According to r2SCAN+rVV10, the (01-12) surface plane of rhombohedral TlCu₃In₆GeSe₁₃ (space group R3, No. 146) (remark: may be polar) has a surface energy of 0.52 J/m².

At the r2SCAN, intrinsic part, bands filled at 300 K level, δ-TaN (space group Fm-3m, No. 225) shows a spin Hall conductivity in r2SCAN with the spin along its own flow of 0 ħ/e S/cm and a spin Hall conductivity in r2SCAN of -272 ħ/e S/cm.

At the DFT-r2SCAN level, Ti2TaO3 (space group P-6) shows a shear modulus of 109 GPa and a Young's modulus of 283 GPa.

At the DFT-r2SCAN level, monoclinic FeCoP₂ (space group P2₁/m, No. 11) shows an energy of formation of -0.47 eV per atom.

At the DFT-HSE06 level, orthorhombic Ca₂OBr₂ (space group Ibam, No. 72) (carriers: electrons) shows an electron mass in HSE06, in the lightest direction of 0.31 mₑ, an electron mass in HSE06, in the heaviest direction of 0.39 mₑ, an assured density-of-states mass of the electrons in HSE06 of 0.35 mₑ, a complexity factor of the electrons in HSE06 of 1, an assured complexity factor of the electrons in HSE06 of 1 and a least vertical distance from the electrons' band to the next, near its edge, in HSE06 of 1.45 eV.

At the DFT-r2SCAN level, orthorhombic Cu₇Ge (space group Pmn2₁, No. 31) shows a bulk modulus of 156 GPa.

At the DFT-r2SCAN level, monoclinic Bi₂O(SeO₄)₂ (space group C2/m, No. 12) shows a net moment of 0.00 μB per atom.

At the Boltzmann equation in r2SCAN level, CaPt3O6 (space group C2/m) shows a share of the lattice thermal conductivity that is tunnelling between modes at 300 K by the Boltzmann equation in r2SCAN of 0.98 %, a ratio of the best direction's lattice thermal conductivity to the worst's at 300 K by the Boltzmann equation in r2SCAN of 4.39, a lattice thermal conductivity in its worst direction at 300 K by the Boltzmann equation in r2SCAN of 6.09 W/(m K), a mean width of the phonons, as a share of their frequency, at 300 K by the Boltzmann equation in r2SCAN of 0.84 % and a mean lattice thermal conductivity at 300 K by the Boltzmann equation in r2SCAN of 18.48 W/(m K).

According to DFT-r2SCAN, monoclinic RbNi₂P₂ (space group C2/m, No. 12) has a volume of 20.0 Å³ per atom.

At the r2SCANh level, monoclinic Ga₄GeTe₄ (space group Cc, No. 9) shows a calculated band gap of 1.58 eV.

According to DFT-r2SCAN, Ti4N4F (space group I4/mmm) has an energy of formation of -2.15 eV per atom.

At the r2SCAN+rVV10 level, BaZnSiO4 (space group P63) shows a calculated band gap of 4.23 eV.